[harmonic transition-state theory on rev-vdW-DF2] NH2CH2CH2NH2* dissociation to NH2CH2CH2NH* + H* on the NiAl(110) surface exposing both Al and Ni (remark: this method missed its lab check on barriers): log10 of the forward rate coefficient in s⁻¹ at 200 °C = 5.9, log10 of the forward rate coefficient in s⁻¹ at 300 °C = 7.1, log10 of the forward rate coefficient in s⁻¹ at 400 °C = 7.9, log10 of the reverse rate constant in s⁻¹ at 300 °C, per site at unit coverages = 5.8, log10 of the reactive sticking probability at 300 °C = 0.0
[harmonic transition-state theory on r²SCAN+rVV10//rev-vdW-DF2] decomposition of surface-bound OBO to surface-bound BO and oxygen adatom on Mo(321) (remark: the same calculation in rev-vdW-DF2 missed its lab check on barriers): log10 of the forward rate coefficient in s⁻¹ at 200 °C = 4.2, log10 of the forward rate coefficient in s⁻¹ at 300 °C = 5.8, log10 of the forward rate coefficient in s⁻¹ at 400 °C = 6.9, log10 of the reverse rate constant in s⁻¹ at 300 °C, per site at unit coverages = 3.3
[harmonic transition-state theory on optB88-vdW//rev-vdW-DF2] the reaction Ti(NH)I4* → TiI4* + NH* on N/Ti-terminated TiN(100) (remark: the same calculation in rev-vdW-DF2 missed its lab check on barriers; the saddle has no imaginary mode on a rigid slab): log10 of the forward rate coefficient in s⁻¹ at 200 °C = -10.1, log10 of the forward rate coefficient in s⁻¹ at 300 °C = -6.2, log10 of the forward rate coefficient in s⁻¹ at 400 °C = -3.5
[harmonic transition-state theory on rev-vdW-DF2] cleavage of iodine from surface-bound SiI4, with SiI3 and I both staying adsorbed, on NbSi2(10-12) terminated by silicon (remark: this method missed its lab check on barriers; it probably has a faster way to split): log10 of the forward rate coefficient in s⁻¹ at 200 °C = 11.1, log10 of the forward rate coefficient in s⁻¹ at 300 °C = 11.4, log10 of the forward rate coefficient in s⁻¹ at 400 °C = 11.6, log10 of the reverse rate constant in s⁻¹ at 300 °C, per site at unit coverages = -3.3, log10 of the reactive sticking probability at 300 °C = 0.0
[harmonic transition-state theory on RPBE//rev-vdW-DF2] dissociation of adsorbed AlH2I into adsorbed AlH2 and an adsorbed I atom on Al-terminated γ-TiAl(110) (remark: a bond is so stretched that an adsorbate may be little more than its pieces): log10 of the forward rate coefficient in s⁻¹ at 200 °C = 9.1, log10 of the forward rate coefficient in s⁻¹ at 300 °C = 9.7, log10 of the forward rate coefficient in s⁻¹ at 400 °C = 10.2
[harmonic transition-state theory on rev-vdW-DF2] CH2OH_ad → HCHO_ad + H_ad on IrSi (011) (Si-terminated, axes b < a < c) (remark: this method missed its lab check on barriers): log10 of the forward rate coefficient in s⁻¹ at 200 °C = 9.4, log10 of the forward rate coefficient in s⁻¹ at 300 °C = 10.0, log10 of the forward rate coefficient in s⁻¹ at 400 °C = 10.4, log10 of the reverse rate constant in s⁻¹ at 300 °C, per site at unit coverages = 3.2
[harmonic transition-state theory on r²SCAN+rVV10//rev-vdW-DF2] decomposition of surface-bound Ru(OH) to surface-bound RuO and hydrogen adatom on Ru(10-15) (remark: the same calculation in rev-vdW-DF2 missed its lab check on barriers): log10 of the forward rate coefficient in s⁻¹ at 200 °C = 2.6, log10 of the forward rate coefficient in s⁻¹ at 300 °C = 4.5, log10 of the forward rate coefficient in s⁻¹ at 400 °C = 5.8, log10 of the reverse rate constant in s⁻¹ at 300 °C, per site at unit coverages = -0.1
[harmonic transition-state theory on RPBE//rev-vdW-DF2] surface reaction Si3H8_ads + F_ads → SiH3SiH2SiH2_ads + HF_ads on Si-terminated tetragonal WSi2(112): log10 of the forward rate constant in s⁻¹ at 200 °C, per site at unit coverages = -9.7, log10 of the forward rate constant in s⁻¹ at 300 °C, per site at unit coverages = -6.0, log10 of the forward rate constant in s⁻¹ at 400 °C, per site at unit coverages = -3.3, log10 of the reverse rate constant in s⁻¹ at 300 °C, per site at unit coverages = 0.8
[harmonic transition-state theory on r²SCAN+rVV10//rev-vdW-DF2] decomposition of surface-bound CH3CH(CH3)N to surface-bound CH3C(CH3)N and hydrogen adatom on Ni(111) (remark: the same calculation in rev-vdW-DF2 missed its lab check on barriers): log10 of the forward rate coefficient in s⁻¹ at 200 °C = 7.8, log10 of the forward rate coefficient in s⁻¹ at 300 °C = 8.8, log10 of the forward rate coefficient in s⁻¹ at 400 °C = 9.4, log10 of the reverse rate constant in s⁻¹ at 300 °C, per site at unit coverages = 5.5
[harmonic transition-state theory on rev-vdW-DF2] reaction Cu(iPr-amd)* → Cu(CH3CH(CH2)NC(CH3)NCH(CH3)CH3)* + H* on Al-terminated θ-CuAl2(001) precovered with 15.9 Al per nm², 1.83 nm² cell, iPr-amd: N,N'-diisopropylacetamidinate (remark: this method missed its lab check on clean surfaces' barriers; may be too fast, as any rise to the separated fragments isn't counted): log10 of the forward rate coefficient in s⁻¹ at 200 °C = -6.6, log10 of the forward rate coefficient in s⁻¹ at 300 °C = -3.2, log10 of the forward rate coefficient in s⁻¹ at 400 °C = -0.8, log10 of the reactive sticking probability at 300 °C = 0.0
[harmonic transition-state theory on RPBE//rev-vdW-DF2] MoH2* dissociation to MoH* + H* over the hexagonal MoSi2(10-11) surface with Si termination (remark: the surface itself rearranges; an adsorbed atom has sunk below the surface; the barrier may be far too high, as the path may not begin at the reactant's lowest pose): log10 of the forward rate coefficient in s⁻¹ at 200 °C = 10.7, log10 of the forward rate coefficient in s⁻¹ at 300 °C = 11.2, log10 of the forward rate coefficient in s⁻¹ at 400 °C = 11.5
[harmonic transition-state theory on r²SCAN+rVV10//rev-vdW-DF2] the reaction SiF3CH3* → CH3* + SiF3* on Si-terminated TaSi2(10-12) (remark: the same calculation in rev-vdW-DF2 missed its lab check on barriers): log10 of the forward rate coefficient in s⁻¹ at 200 °C = -6.0, log10 of the forward rate coefficient in s⁻¹ at 300 °C = -3.0, log10 of the forward rate coefficient in s⁻¹ at 400 °C = -1.0, log10 of the reverse rate constant in s⁻¹ at 300 °C, per site at unit coverages = -5.1, log10 of the reactive sticking probability at 300 °C = -15.8